{"formula": "Sb4SiSe8", "sg": "F-43m", "xc": "DFT-r2SCAN", "volumetric mass density [g/cm^3]": 4.984, "average distance from each atom to its closest neighbor [Å]": 2.562, "cell parameter a [Å]": 11.52, "Sb-site bond length averaged over the 9 nearest neighbours [Å]": 3.223}
{"formula": "LaZrNO2", "sg": "Pmma", "xc": "MACE-MPA-0 (machine-learned potential)", "average volume per atom [Å3/atom]": 14.7}
{"formula": "InScSe2", "sg": "P4/mmm", "xc": "DFT-PBEsol", "C13 [GPa]": 30.79, "C33 [GPa]": 134.4, "C44 [GPa]": 9.61, "Poisson's ratio (Voigt–Reuss–Hill average)": 0.349, "longitudinal sound speed in the polycrystalline material [km s⁻¹]": 4.002, "polycrystalline transverse sound velocity [km s⁻¹]": 1.929}
{"formula": "RbGeBi", "sg": "P63mc", "xc": "N12", "frequency of the lowest Γ-point optical mode (negative values denote imaginary frequencies) [1/cm]": 18.86}
{"formula": "SrAuAl", "sg": "Pnma", "case": "using the CaAuAl cell parameters", "xc": "DFT-r2SCAN", "average distance from each atom to its closest neighbor [Å]": 2.739, "Sr-site bond length averaged over the 16 nearest neighbours [Å]": 3.383}
{"formula": "C20H20AsF6O4S12", "sg": "P-1", "case": "at 2 GPa", "xc": "rVV10", "remark": "without LO-TO splitting", "maximum zone-center phonon frequency (no LO-TO splitting) [1/cm]": 3104}
{"formula": "NiAlCl6", "sg": "C2/m", "case": "biaxial ε∥ = +3%, (100) plane", "xc": "r²SCAN+rVV10", "maximum spin magnetic moment on a single atom [μ_B]": 0.878, "ΔE vs. the undeformed cell [meV per atom]": 10.30, "direction-averaged in-plane stress σip (positive for tension) [GPa]": 2.695}
{"formula": "Na2ZrSeO6", "sg": "R-3", "xc": "DFT-HSE06", "average volume per atom [Å3/atom]": 11.0}
{"formula": "Ba2AgAl2O6", "sg": "C2/m", "xc": "LAK", "DOS near EF (about ±0.4 eV) [states/eV per atom]": 0.190}
{"formula": "LaCoSiP", "sg": "P4/nmm", "case": "on the lattice of LaIrSiP", "xc": "DFT-PBEsol", "magnetization M [μB/atom]": 0.09}
{"formula": "ZrPt2SSe5", "sg": "P3m1", "xc": "vdW-DF-cx", "remark": "doubtful: it includes the strain energy of another functional's geometry", "formation energy per atom [eV atom⁻¹]": -0.75}
{"formula": "Cd3HgS2Te2", "sg": "Pmm2", "xc": "DFT-HSE06", "theoretical band-gap energy [eV]": 1.06}